Calculated properties

## CH₃O adsorbate layer on the Si termination of TiSi(210) (axis convention b < c < a), surface cell area 0.97 nm²
optB88-vdW//rev-vdW-DF2 results
remark: not checked against measurements
mean formation energy per adsorbate (9.2 per nm², against CH4(g), H2O(g) and H2(g)): 0.14 eV
mean formation energy per adsorbate (10.3 per nm², against CH4(g), H2O(g) and H2(g)): 0.30 eV

## adlayer of atomic Ti on Si/Ti-terminated C54-TiSi2(131) (axes a < b < c), surface cell area 1.11 nm²
rev-vdW-DF2 results
remark: not checked against measurements; lies above a mixture of thinner and denser layers in rev-vdW-DF2
mean formation energy per adsorbate (9.0 per nm², against Ti(s)): 0.21 eV